We ran r2SCAN+rVV10 on Ag$_{2}$SnTe$_{2}$S in Cmc2$_{1}$ and found that its total magnetic moment per atom is 0.00 μB/atom.
We ran r²SCAN on CrTiNbSe$_{4}$ in Cm and found that its total magnetic moment per atom is 0.00 μB/atom.
When Ni$_{6}$GaAs in Fm$\bar{3}$m is calculated with r²SCAN (remark: the magnetic order is undecided), the total magnetic moment per atom is 0.08 μB/atom.
When MgTi$_{5}$O$_{11}$ in Cmc2$_{1}$ is calculated with r²SCAN, the total magnetic moment per atom is 0.00 μB/atom.
We ran r²SCAN on MgV$_{2}$O$_{6}$ in P$\bar{1}$ and found that its total magnetic moment per atom is 0.00 μB/atom.
When Ag$_{2}$GeS$_{3}$ in Cc is calculated with r²SCAN, the total magnetic moment per atom is 0.00 μB/atom.
When CaOsSi$_{2}$ in Cmcm is calculated with r²SCAN, the total magnetic moment per atom is 0.00 μB/atom.
We ran r²SCAN on GeIrS in P21/c and found that its total magnetic moment per atom is 0.00 μB/atom.
We ran r2SCAN+rVV10 on HgTi5S8 in C2/m (remark: the magnetic order is undecided) and found that its total magnetic moment per atom is 0.00 μB/atom.
When Zr$_{6}$AgIn in I$\bar{4}$m2 is calculated with r²SCAN, the total magnetic moment per atom is 0.00 μB/atom.
We ran r²SCAN on Y$_{2}$ZnAl$_{3}$ in R$\bar{3}$m and found that its total magnetic moment per atom is 0.00 μB/atom.
We ran r2SCAN0 on CsPrP4O12 in P21/c (remark: 4f moments left out) and found that its total magnetic moment per atom is 0.00 μB/atom.
When Ti$_{2}$AlN in P6$_{3}$/mmc is calculated with r²SCAN, the total magnetic moment per atom is 0.00 μB/atom.
When Hf$_{3}$Se$_{2}$ in P6$_{3}$/mmc is calculated with vdW-DF-cx, the total magnetic moment per atom is 0.00 μB/atom.
We ran r2SCAN+rVV10 on CoAsS in P2$_{1}$3 and found that its total magnetic moment per atom is 0.00 μB/atom.
We ran HSE on RbScSnO$_{4}$ in C2/m and found that its total magnetic moment per atom is 0.00 μB/atom.